pristine MgO (100) facet, C atom (bonded to 3 H and Si; one of 2 alike) of intact adsorbed SiMe2(NMe2)2, coverage 0.71 per nm² by r2SCAN on r2SCAN+rVV10 geometries -> Bader charge on C in the ground state -0.78 e, Bader charge on core-ionised C, counting the hole's positive charge -1.41 e, screening electrons gained by the adsorbate with the core hole (Bader count, which overstates charge transfer) 0.10
bare NiSi (010) substrate (Pnma axes, b < a, c), C atom (in C6H7; bonded to H and 2 C, and to Ni of the surface; one of 3 alike) of reacted Pt(MeCp)Me3 (split into C2H6Pt (on Ni and Si), C6H7 (on Ni and Si) and CH3 (on Si)), coverage 0.89 per nm² by r2SCAN on r2SCAN+rVV10 geometries (remark: the thin slab distorts; the surface is metastable, as it has a lower form; other products may be lower) -> Bader charge on C in the ground state -0.11 e, Bader charge on core-ionised C, counting the hole's positive charge -1.23 e, screening electrons gained by the adsorbate with the core hole (Bader count, which overstates charge transfer) 0.78, initial-state C 1s CLS range over like atoms (max − min) 0.42 eV
uncovered (110) face of tungsten, C atom (bonded to 2 H and C, and to 3 W of the surface; one of 2 alike) of intact adsorbed (2,4-dimethylpentadienyl)(ethylcyclopentadienyl)ruthenium, coverage 0.88 per nm² by r2SCAN on r2SCAN+rVV10 geometries (remark: partly dissociated, with a bond stretched by over 18%) -> Bader charge on C in the ground state -0.54 e, Bader charge on core-ionised C, counting the hole's positive charge -1.26 e, screening electrons gained by the adsorbate with the core hole (Bader count, which overstates charge transfer) 0.77, initial-state C 1s CLS range over like atoms (max − min) 0.26 eV
(0001)-oriented wurtzite-phase ZnO, surface-hydroxylated to 5.6 bridging OH groups/nm², C atom (bonded to H and 2 C; one of 3 alike) of intact adsorbed pyridine, coverage 0.92 per nm² by r2SCAN on r2SCAN+rVV10 geometries (remark: the slab has an unscreened polarization field; a bond of the surface opens; less sure, as electrons probably drifted into a level that the hole pulls down) -> Bader charge on core-ionised C, counting the hole's positive charge -1.25 e, screening electrons gained by the adsorbate with the core hole (Bader count, which overstates charge transfer) 0.26
Ge, sulfur substitutional next to a carbon substitutional, at the measured lattice, charge 0, atom: C with 3 Ge at 1.94 Å, part of the defect by r2SCAN -> ground-state Bader charge of C -1.24 e
4H-SiC, oxygen interstitial next to a native carbon interstitial, 4H polytype, charge -2, on the C site with 4 Si at 1.88 to 1.90 Å, atom: C with 1 O at 1.44 Å, 1 C at 1.47 Å and 2 Si at 1.74 to 1.88 Å, part of the defect by r2SCAN -> ground-state Bader charge of C -0.89 e
hydroxylated h-La$_{2}$O$_{3}$(0001) with 10.0 OH nm⁻², C atom (bonded to H and 2 O, and to O of the surface) of intact adsorbed HCOOH, coverage 0.83 per nm² by r2SCAN on r2SCAN+rVV10 geometries (remark: one of several forms of this termination; the surface is metastable, as it has a lower form; at best metastable, as a reacted form is lower; a bond of the surface opens; a little less sure, as it converged slowly) -> Bader charge on core-ionised C, counting the hole's positive charge 0.45 e, screening electrons gained by the adsorbate with the core hole (Bader count, which overstates charge transfer) 0.57
silicon (100) surface in the 2×1 reconstruction with one chlorine atom bonded to each dimer atom, C atom (in C13H17HfO; bonded to 3 H and O) of reacted Hf(MeCp)2Me(OMe) (split into C13H17ClHfO (with Cl from the slab, with no bond to the surface) and CH3 (on Si)), coverage 0.42 per nm² by r2SCAN on r2SCAN+rVV10 geometries (remark: other products may be lower) -> Bader charge on C in the ground state 0.62 e, Bader charge on core-ionised C, counting the hole's positive charge -0.53 e, screening electrons gained by the adsorbate with the core hole (Bader count, which overstates charge transfer) 0.08
H/Ru(0001) (1 ML, fcc hollow), C atom (bonded to 3 H and N; one of 3 alike) of intact adsorbed AlH3(NMe3), coverage 0.99 per nm² by r2SCAN on r2SCAN+rVV10 geometries -> Bader charge on C in the ground state 0.23 e, initial-state C 1s CLS range over like atoms (max − min) 0.25 eV
(101) surface of α-cristobalite SiO$_{2}$ with a single-silanol density of 4.9 nm⁻², C atom (in C8H19HfN2O2; bonded to 3 H and C; C-C 1.49 Å) of the adsorbed product of the step O-Hf(NEtMe)3* + AcOH → O-Hf(NEtMe)2(OAc)* + HNEtMe (earlier: Hf(NEtMe)4 binds at O-H and loses NEtMe as HNEtMe), coverage 0.61 per nm² by r2SCAN on r2SCAN+rVV10 geometries (remark: the product may have lower forms) -> Bader charge on C in the ground state 0.00 e, Bader charge on core-ionised C, counting the hole's positive charge -1.10 e, screening electrons gained by the adsorbate with the core hole (Bader count, which overstates charge transfer) 0.06
β-Si$_{3}$N$_{4}$(0001) slab terminated by 6.0 NH$_{2}$ and 6.0 NH per square nanometer of surface, C atom (in C3NiO3; bonded to O and Ni; one of 3 alike) of the adsorbed product of the step Ni(CO)4 → Ni(CO)3* + CO, coverage 0.67 per nm² by r2SCAN on r2SCAN+rVV10 geometries (remark: the product may have lower forms; less sure, as electrons probably drifted into a level that the hole pulls down) -> Bader charge on core-ionised C, counting the hole's positive charge 0.45 e, screening electrons gained by the adsorbate with the core hole (Bader count, which overstates charge transfer) 0.20
bare monoclinic HfO2(001), C atom (in C4F4; bonded to F and 2 C) of reacted hexafluorobutadiene (split into C4F4 (on Hf and O) and 2 × F (on Hf)), coverage 0.95 per nm² by r2SCAN on r2SCAN+rVV10 geometries (remark: the surface is metastable, as it has a lower form; other products may be lower; less sure, as electrons probably drifted into a level that the hole pulls down) -> Bader charge on core-ionised C, counting the hole's positive charge -0.48 e, screening electrons gained by the adsorbate with the core hole (Bader count, which overstates charge transfer) 0.38
uncovered (0001) face of cobalt, C atom (bonded to 2 O and C) of intact adsorbed EtCOOH, coverage 1.19 per nm² by r2SCAN on r2SCAN+rVV10 geometries -> Bader charge on C in the ground state 1.53 e, Bader charge on core-ionised C, counting the hole's positive charge 0.32 e, ground-state local spin moment of C -0.02 μB, m$_{spin}$ at the C site (core hole present) 0.34 μB, screening electrons gained by the adsorbate with the core hole (Bader count, which overstates charge transfer) 1.03
a-Al$_{2}$O$_{3}$ with OH coverage of 7.2 nm⁻², C atom (in C12H31MoN4; bonded to 3 H and N; C-N 1.46 Å; one of 3 alike) of reacted Mo(NtBu)2(NMe2)2 (turned into C12H31MoN4 (with H from the slab, on O)), coverage 0.45 per nm² by r2SCAN on r2SCAN+rVV10 geometries (remark: one small patch, and a learned potential made the glass; the surface is metastable, as it has a lower form; other products may be lower) -> Bader charge on C in the ground state 0.40 e, Bader charge on core-ionised C, counting the hole's positive charge -0.77 e, screening electrons gained by the adsorbate with the core hole (Bader count, which overstates charge transfer) 0.07, initial-state C 1s CLS range over like atoms (max − min) 0.20 eV
pristine GaAs (110) facet, C atom (bonded to 3 H and Al; one of 2 alike) of intact adsorbed AlMe2(OiPr), coverage 0.74 per nm² by r2SCAN on r2SCAN+rVV10 geometries -> Bader charge on C in the ground state -0.70 e, Bader charge on core-ionised C, counting the hole's positive charge -1.34 e, screening electrons gained by the adsorbate with the core hole (Bader count, which overstates charge transfer) 0.16, initial-state C 1s CLS range over like atoms (max − min) 0.32 eV
clean diamond(100) in the symmetric-dimer (2×1) structure, surface C atom (bonded to H and 3 C; 0.1 Å above the adsorbate-free surface's top heavy atom) beside reacted SiH4 (split into SiH3 (on C) and H (on C)), coverage 0.99 per nm² by r2SCAN on r2SCAN+rVV10 geometries (remark: other products may be lower) -> Bader charge on C in the ground state 0.02 e, Bader charge on core-ionised C, counting the hole's positive charge -0.95 e